{"formula": "AlMgNO", "sg": "#160", "case": "temperature: 300, grain: 20", "xc": "Boltzmann equation in PET-MAD, on a structure that the potential relaxed and DFT didn't", "MLIP-BTE fraction of phonon thermal conductivity arising from intermode tunneling at 300 K [%]": 0.30, "4-phonon scattering normalised by total scattering for heat-transporting modes at 300 K (phonon Boltzmann equation, MLFF) [%]": 2.7, "phonon MFP at 50% of cumulative κL at 300 K from the Boltzmann transport equation with an MLIP [nm]": 92.4, "κL along a at 300 K (MLIP, BTE) [W/m-K]": 135.55, "lattice thermal conductivity κb at 300 K from BTE calculations with an ML potential [W/m-K]": 135.55, "c-axis κ_lat at 300 K from Boltzmann transport with a machine-learned force field [W/m-K]": 90.07}
{"formula": "zinc(II) oxide", "sg": "#136", "case": "temperature: 300", "xc": "Boltzmann equation in PET-MAD, on a structure that the potential relaxed and DFT didn't", "MLIP-BTE fraction of phonon thermal conductivity arising from intermode tunneling at 300 K [%]": 0.66, "4-phonon scattering normalised by total scattering for heat-transporting modes at 300 K (phonon Boltzmann equation, MLFF) [%]": 9.3, "phonon MFP at 50% of cumulative κL at 300 K from the Boltzmann transport equation with an MLIP [nm]": 101.4, "κL along a at 300 K (MLIP, BTE) [W/m-K]": 25.71, "lattice thermal conductivity κb at 300 K from BTE calculations with an ML potential [W/m-K]": 25.71, "c-axis κ_lat at 300 K from Boltzmann transport with a machine-learned force field [W/m-K]": 32.47, "experiment": "ZnO (P63mc): thermal conductivity = 54 W/(m K) (single crystal, along c, 300 K); ZnO (wurtzite, P63mc): thermal conductivity = 60 W/(m K) (in the basal plane)"}
{"formula": "Sr4Bi2Te", "sg": "I-42d", "case": "temperature: 300", "xc": "Boltzmann equation in PET-MAD, on a structure that the potential relaxed and DFT didn't", "MLIP-BTE fraction of phonon thermal conductivity arising from intermode tunneling at 300 K [%]": 15.64, "4-phonon scattering normalised by total scattering for heat-transporting modes at 300 K (phonon Boltzmann equation, MLFF) [%]": 8.3, "phonon MFP at 50% of cumulative κL at 300 K from the Boltzmann transport equation with an MLIP [nm]": 14.8, "κL along a at 300 K (MLIP, BTE) [W/m-K]": 1.04, "lattice thermal conductivity κb at 300 K from BTE calculations with an ML potential [W/m-K]": 1.04, "c-axis κ_lat at 300 K from Boltzmann transport with a machine-learned force field [W/m-K]": 1.08}
{"formula": "orthorhombic zinc germanium dinitride", "case": "temperature: 300", "xc": "Boltzmann equation in PET-MAD, on a structure that the potential relaxed and DFT didn't", "MLIP-BTE fraction of phonon thermal conductivity arising from intermode tunneling at 300 K [%]": 0.34, "4-phonon scattering normalised by total scattering for heat-transporting modes at 300 K (phonon Boltzmann equation, MLFF) [%]": 3.6, "phonon MFP at 50% of cumulative κL at 300 K from the Boltzmann transport equation with an MLIP [nm]": 448.5, "κL along a at 300 K (MLIP, BTE) [W/m-K]": 65.53, "lattice thermal conductivity κb at 300 K from BTE calculations with an ML potential [W/m-K]": 63.56, "c-axis κ_lat at 300 K from Boltzmann transport with a machine-learned force field [W/m-K]": 70.20}